Crystal & Case & Theory & Remark & Hirshfeld magnetic moment of Sc [μB] & net spin moment [μB] \\
\hline
one Sc atom on free-standing graphene with a trivacancy & at its landing site & r²SCAN+rVV10 & the spin state depends on the k-mesh & 0.06 & 1 \\